| Formula | Space group | Theory | Result |
|---|---|---|---|
| TiCu3 | Fm-3m | DFT-r2SCAN | density 7.858 g/cm³; mean distance to the nearest neighbour 2.539 Å; lattice constant a 5.864 Å; mean distance from the Cu site to its 12 nearest neighbours 2.670 Å |
| Hg₃SeTe₅Zn₃ | P3m1 | DFT-r2SCAN | density 6.770 g/cm³; mean distance to the nearest neighbour 2.687 Å; lattice constant a 4.418 Å; lattice constant c 21.99 Å; mean distance from the Hg site to its 4 nearest neighbours 2.788 Å |
| Mo2PdTe3Se3 | R3 | r²SCAN+rVV10 | density 6.878 g/cm³; mean distance to the nearest neighbour 2.581 Å; lattice constant a 6.434 Å; lattice constant c 18.55 Å; mean distance from the Mo site to its 6 nearest neighbours 2.677 Å |
| NbAu4 | C2/m | DFT-PBEsol | density 17.25 g/cm³; mean distance to the nearest neighbour 2.832 Å; lattice constant a 9.010 Å; lattice constant b 4.169 Å; lattice constant c 6.366 Å; β of the conventional cell 134.8 ° |
| CaLaAg2 | Fm-3m | DFT-r2SCAN | density 6.217 g/cm³; mean distance to the nearest neighbour 3.247 Å; lattice constant a 7.499 Å; mean distance from the Ca site to its 6 nearest neighbours 3.247 Å |
| AgAl₂Au₂La | P-3m1 | DFT-r2SCAN | density 9.363 g/cm³; mean distance to the nearest neighbour 2.742 Å; lattice constant a 4.433 Å; lattice constant c 7.240 Å; mean distance from the La site to its 14 nearest neighbours 3.433 Å |
| Al₄S₂Se₃Te | P1 | DFT-r2SCAN | density 3.461 g/cm³; mean distance to the nearest neighbour 2.305 Å; lattice constant a 6.688 Å; lattice constant b 6.784 Å; lattice constant c 6.909 Å; mean distance from Se to its 3 nearest neighbours 2.444 Å |
| Cd₄OS₃ | Cm | DFT-PBEsol | density 5.207 g/cm³; mean distance to the nearest neighbour 2.365 Å; lattice constant a 14.66 Å; lattice constant b 4.014 Å; lattice constant c 6.899 Å; β of the conventional cell 118.0 ° |